DFT results

Compound  Method  Formation energy [eV/atom]
cesium silver indium chloride double perovskite  B3LYP  -1.6